DFT results

HSE06 predicts that an H interstitial near the HfO2/GaN(0001) interface (4.6 Å into amorphous HfO2 from interface 2 (N face, (000-1), of GaN against HfO2), bonded to 1 O at charge +1 and to 3 Hf at charge -1, EF at the GaN VBM, vs. H2 molecules) (remark: one site in one model; not checked against measurements) has a ΔHf (q = +1) of -2.53 eV and a ΔHf (q = -1) of 3.04 eV.
DD-r²SCAN predicts that Ga on Al's site next to a vacancy of Al in wurtzite AlN (P63mc) (net spin 2 μB at charge -1 and 1 μB at charge -2) (remark: from an extrapolated curve; such barriers missed their lab check, and real ones can be far lower) has a classical hole capture barrier at charge -2 from the configuration coordinate diagram of 1.87 eV.
rev-vdW-DF2//r²SCAN+rVV10 gives the reaction Br(g) → Br(surface) on Br/Mo(100) with 10.1 Br atoms nm⁻² adsorbed on the originally clean surface (0.79 nm² slab cell) (remark: r2SCAN+rVV10 missed its lab check; r2SCAN+rVV10's magnetism here may be an artefact) a coverage-averaged reaction energy, 0 → this coverage of -3.66 eV.
r2SCAN gives cadmium interstitial migration in HfN (hafnium mononitride) (Fm-3m, #225) a cadmium Bader net charge in the minimum-energy state of -0.92 e, a magnetic moment of Cd in the lowest-energy state of 0 Bohr magnetons, a relaxation volume Ω_rel of the lowest-energy state of 29.5 Å3, a shortest Cd–N interatomic distance in the most stable configuration of 2.03 Å and a shortest Cd–Hf interatomic distance in the most stable configuration of 2.46 Å.
r2SCAN predicts that the polar Pca2₁ phase of Hf0.5Zr0.5O2 with 3.12 cat.% Sr and compensating vacancies on 1.56% of O sites (epitaxial constraint: polar phase (001), biaxial strain -3%, orientation of lowest energy for this phase, 1 SQS, Zr16Hf15SrO63) (remark: not checked against measurements) has a smallest of the three pseudocubic lattice parameters of 4.905 Å, a length of the middle pseudocubic axis of 5.119 Å and a longest pseudocubic axis of 5.335 Å.
r²SCAN+rVV10 gives the band of the symmetric C-H stretch of CH3 bonded to C (3 modes per cell) at the reacting site before the step O-H* + O-SiH2(NHtBu)* → (O)2SiH2* + tBuNH2 (earlier: SiH2(NHtBu)2 binds at O-H and loses NHtBu as tBuNH2) on amorphous InGaZnO4 with 6.9 OH per nm² (1.2 nm² cell) (remark: not checked against measurements; one small patch, and a learned potential made the glass) an IIR per cell (E ⊥ surface) of 11 km/mol.
rev-vdW-DF2 predicts that the band of the rock of CH3 bonded to Ga (mixed with the bend of SiH bonded to three Si; the 3rd highest in wavenumber of 3 such; one mode per cell) at the reacting site after the step Ga(CH3)3(g) → Ga(CH3)2* + CH3* (at two bonded surface atoms (bare Si and bare Si)) on otherwise H-covered Si(110) (1.3 nm² cell) (remark: not checked against measurements; the product may have lower forms) has an IIR per cell (E ⊥ surface) of 0.0 km/mol.
r2SCAN gives V_O with added H near the a-ZrO2/a-Al2O3 interface (0.1 angstroms inside the Al2O3 (amorphous) from interface 1) (remark: one site in one model; the glass itself may hold the carrier; includes a wider rearrangement of the stack; the same calculation in HSE06 missed its lab check) a Fermi level above the amorphous ZrO2 VBM at which charge states 0 and -1 have equal formation energy of 3.88 eV.
HSE06 on r²SCAN geometries predicts that an O atom (bonded to 1 Ga and 2 Zn; 2.43 Å from the defect) at interstitial H (charge -1; as H on metal; nearest metals Zn at 1.6 Å, Zn at 1.8 Å, Ga at 2.9 Å, Zn at 3.2 Å and Zn at 3.3 Å) in amorphous Ga-Zn oxide (Ga:Zn = 1:1) (remark: such values missed their lab check; a learned potential made the glass; usually not the lowest form at this charge) has an oxygen-17 quadrupolar coupling C_Q of 4.56 MHz.
r²SCAN+rVV10 gives SiMe3Cl adsorbed on Pt(111), with a quarter layer of O in fcc hollows (2×2) (molecular adsorbate, areal density 0.94 nm⁻²) (remark: at best metastable, as a reacted form is lower in r2SCAN+rVV10) a slab deformation energy of 0.04 eV, an adsorbate distortion energy of 0.06 eV, an adsorbate-surface interaction energy E_int at the adsorbed geometry of -0.87 eV and an adsorption energy contribution from nonlocal vdW correlation of -0.49 eV.
r²SCAN+rVV10 gives an I atom (bonded to Si, and to Al of the surface; one of 2 alike) of intact adsorbed SiH2I2 on pristine Al(111) (adsorbed at an areal density of 0.91/nm²) an I–Si bond length of 2.86 Å, a length of the I-Al bond to the substrate of 2.75 Å and a perpendicular height above the outermost heavy atom of the adsorbate-free substrate of 3.0 Å.
r²SCAN molecular dynamics predicts that one impact of a neutral 50 eV Ar atom on HfO2(-111) (monoclinic, fluorinated, 18.3 F/nm²) (at the instant of maximum force on the projectile, normal incidence onto a 0 K slab, aimed 0.1 Å from the highest Hf, flight line 0.54 Å from F (1.8 Å above the top) and 0.10 Å from Hf (at the top)) (remark: one trajectory, not a mean) has a total force on the impinging particle of 45.4 eV/Å, a projectile–F nearest-neighbor distance of 1.38 Å and an instantaneous penetration depth of the projectile from the topmost host atom (negative above it) of -2.64 Å.
PBEsol ΔSCF on r²SCAN+rVV10 geometries gives an N atom (bonded to 2 C and Si; one of 2 alike) of intact adsorbed SiH2(NEt2)2 on bare Ir(111) (coverage 0.63 per nm²) (remark: not checked against measurements; at best metastable, as a reacted form is lower) a core-level N 1s binding-energy shift (relative to N bonded to 2 C and Si in gaseous SiH2(NEt2)2, after adding the adsorbate-free surface's work function) of 0.03 eV.
HSE06 gives near-interfacial nitrogen vacancy in the Al2O3/Al0.25Ga0.75N(0001) system (interface 1 (Al2O3 on Ga-polar Al0.25Ga0.75N(0001)), 1.5 Å into the Al0.25Ga0.75N) (remark: one site in one model; one charge is only metastable; this method missed its lab check) a (-1/-2) charge transition level above the VBM of Al0.25Ga0.75N of 4.29 eV and a (-2/-3) charge transition level above the VBM of Al0.25Ga0.75N of 4.29 eV.
r2SCAN predicts that Zn2SnO4 (P4122) with Hf on 12.5% of the Zn sites (3.1×10²¹ cm⁻³) (periodic array of neutral dopants, site beside 6 O, at the undoped r2SCAN lattice, site symmetry 1, no spin-orbit coupling) (remark: not checked against measurements; another form is close in energy, and other methods may prefer it) has a doping-induced shift of the lowest sublevel of the split valence band edge of -0.219 eV, a lowest-sublevel spectral weight of the split valence band edge Ev of 11 %, an energy shift upon doping of the second-lowest component of the split valence band maximum of -0.158 eV, a spectral weight of the second-lowest VBM-derived level of 8 %, a doping-induced energy shift of the 3rd-lowest sublevel of the split valence band edge of -0.054 eV and a spectral weight of the third-lowest split valence-band-edge level of 9 %.
PBE0-D3(BJ) on r²SCAN+rVV10 geometries gives one NO molecule in Si27C18O45H54 model of porous organosilicate glass (SiCOH) with two methyls for every three silicon atoms (remark: not checked against measurements; the glass is a bond-switching model; the search can miss sites where the gas takes an electron or reacts; in some cells the top is approximate, as no saddle converged, or a lower path may be missing) a median permeation barrier over 5 cells (highest point on the lowest-barrier path through the glass, relative to the free gas) of -0.13 eV and a median migration energy Em of 5 model cells (deepest site to the peak of the lowest-barrier path across the glass) of 0.07 eV.
RPBE ΔSCF on r²SCAN+rVV10 geometries gives a C atom (bonded to 2 H, and to 2 Si and Ti of the surface) of intact adsorbed CH2 on clean C54 TiSi2(001) surface (adsorbed at an areal density of 0.64/nm²) (remark: its lab check passed, but had no case like this; the thin slab distorts; the surface is metastable, as it has a lower form) a C 1s core-level binding energy (CLBE, Fermi-level reference, aligned to one measured peak) of 284.37 eV.
RPBE ΔSCF on r²SCAN+rVV10 geometries predicts that a C atom (bonded to 2 H, C and P) of intact adsorbed BuPO3H2 on pristine Cu(111) (adsorbed at an areal density of 0.67/nm²) (remark: its lab check passed, but had no case like this) has a C 1s core-level binding energy (CLBE, Fermi-level reference, aligned to one measured peak) of 285.15 eV.
r²SCAN on r²SCAN+rVV10 geometries predicts that an unsupported (010) nanosheet comprising 6 cationic layers of orthorhombic Pca21-Hf0.5Zr0.5O2 (polarized along c, alternating planes of hafnium and zirconium, 2 oxygen per 27 Å² of each face exchanged one-to-one for NH) (remark: not checked against measurements; the bare film is only metastable) has an energy per O-to-NH exchange on the clean film by reaction with NH3 and loss of H2O (products minus reactants) of 0.936 eV.
transition-state theory on rev-vdW-DF2//r²SCAN+rVV10 predicts that the reaction MeOH → OMe* + H* (dissociative adsorption) on bare InP(110) (1.47 nm² cell) (remark: r2SCAN+rVV10 missed its lab check on barriers) has a log10 k_ads→TS (k in s⁻¹) at 300 °C of 1.9 and a log10 k_ads→TS (k in s⁻¹) at 400 °C of 3.5.
HSE06 predicts that the N_O–Ga_Sn center in rutile stannic oxide (P4_2/mnm, #136) (q = -1, S = 1/2, approximately C_2v symmetry) has a net spin magnetization summed over all Ga sites of -0.01 electrons, a net spin magnetization summed over all N sites of 0.94 electrons, a net spin magnetization summed over all O sites of 0.07 electrons and a net spin magnetization summed over all Sn sites of -0.01 electrons.
HSE06 predicts that vanadium (V, which isn't a vacancy) on Ba's site in tetragonal BaTiO3 (P4mm) (remark: the perfect host is probably unstable at 0 K; less sure for a partly filled d or f shell; the host's gap is unsure; this method missed its lab check) has a charge-state transition level (3+/+) referenced to the VBM of 1.78 eV, a charge-state transition level (3+/+) under the CBM of 1.56 eV, a charge-state transition level (+/0) referenced to the VBM of 3.19 eV and a charge-state transition level (+/0) under the CBM of 0.15 eV.
DD-PBE0 on HSE06 geometries gives the V_Ga–Sn_Ga center in ZB gallium(III) arsenide (charge 0, spin 1, about Cs symmetry, nucleus: As with 4 Ga at 2.45 to 2.48 Å, 4.1 Å from the atom with the most spin, mean of 2 alike) (remark: probably depends on the cell's size; the isotropic part lacks core polarization) an isotropic hyperfine coupling to arsenic-75 of 5.08 MHz and a ⁷⁵As anisotropic hyperfine constant b (A∥ = a + 2b) of 8.99 MHz.
HSE06 on r²SCAN+rVV10 geometries predicts that perovskite KTaO3:Na (1 Na_K per 8 f.u.) (stress-free, space group Pm-3m) (remark: not checked against measurements) has a calculated bandgap energy of 3.61 eV.
BEEF-vdW on rescaled rev-vdW-DF2 geometries predicts that subsurface N_i in Al3Ti(110) (Al termination) (5.7 N/nm² adlayer (4 per cell), weakest-bound atom placed in its most stable position 2.15 to 5 Å beneath the surface, all others adsorbed) (remark: the same calculation in rev-vdW-DF2 missed its lab check on pure metals) has a ΔE relative to on-surface N of 0.50 eV.
TASK on r²SCAN geometries gives 4H-SiC (P63mc) with Ti on 6.25% of the C sites (3.0×10²¹ cm⁻³) (periodic array of neutral dopants, site beside 4 Si (quasi-cubic), at the undoped r2SCAN lattice, site symmetry m, no spin-orbit coupling) (remark: not checked against measurements; the structure may be peculiar to so small a cell) a ratio of free-carrier concentration in the host bands to dopant concentration of 0.00.
r²SCAN+rVV10 predicts that the band of the twist of NH2 bonded to Hf and Si (mixed with the N-N stretch of NH2 bonded to Hf and N; wag of NH2 bonded to Hf and N; the higher in wavenumber of 2 such; 2 modes per cell) at the reacting site after the step N-HfCl3* + N2H4 → N-HfCl2(NHNH2)* + HCl (earlier: HfCl4 binds at N-H and loses Cl as HCl) on (0001) surface of β-Si3N4 bearing 6.0 NH2 and 6.0 NH per square nanometer (1.5 nm² per periodic cell) (remark: not checked against measurements; the product may have lower forms) has an IIR per cell (E ⊥ surface) of 6.9 km/mol.
transition-state theory on r²SCAN+rVV10 predicts that the reaction TiCl4 → TiCl3* + Cl* (dissociative adsorption) on clean anatase TiO2(101) (A_cell = 1.16 nm²) (remark: this method missed its lab check on barriers) has a log10 surface reaction rate constant (s⁻¹, from the adsorbed state, 100 °C) of 9.4, a log10 surface reaction rate constant (s⁻¹, from the adsorbed state, 200 °C) of 10.3, a log10 surface reaction rate constant (s⁻¹, from the adsorbed state, 300 °C) of 10.9 and a log10 surface reaction rate constant (s⁻¹, from the adsorbed state, 400 °C) of 11.3.
r²SCAN+rVV10 gives a metal-ferroelectric-metal stack of (111)-oriented Pca2_1 Hf0.5Zr0.5O2 and Ir(111) electrodes at zero bias (6 cation planes thick, ordered alloy, fcc Ir strained to fit the film, abrupt single-domain model, polarization counted from cubic fluorite, with 1 O removed for each outermost cation at its top interface, polarized toward the top interface, at the interface that the polarization points toward) (remark: not checked against measurements) a vertical distance between the outermost film cations and the electrode's surface plane of 2.24 Å, a corrugation of the electrode plane nearest the film of 0.47 Å and a Bader charge per unit area of the electrode half nearer the interface of -7.85 e/nm².
r2SCAN gives BAs (F-43m) with Be on 6.25% of the B sites (2.3×10²¹ cm⁻³) (periodic array of neutral dopants, at the undoped r2SCAN lattice, no spin-orbit coupling) (remark: not checked against measurements) a number of valence-band holes per acceptor of 1.
RPBE at r²SCAN's lattice predicts that In on Sn's site next to N on O's site in α-SnO (P4/nmm) (charge 0, Cs symmetry, local vibrational mode: the highest of 2) (remark: its lab check passed, but had no case like this) has a harmonic wavenumber ν̃ of 566 cm-1.
r²SCAN+rVV10 gives the reaction O-SiMe3* + Zr(NMe2)4 → O-Zr(NMe2)3* + SiMe3(NMe2) (inhibitor's displacement; following O-H* + SiMe3(NMe2) → O-SiMe3* + HNMe2; the grafted Si is bonded to one O of the surface) on hydroxylated (101) surface of α-cristobalite SiO2, 4.9 OH nm⁻², all single silanols (in-plane supercell area 1.63 nm²) (remark: not checked against measurements) a ΔE_ads before reaction (negative if bound) of -1.03 eV and an energy of reaction from isolated reactants to isolated products, at the best site identified of -0.89 eV.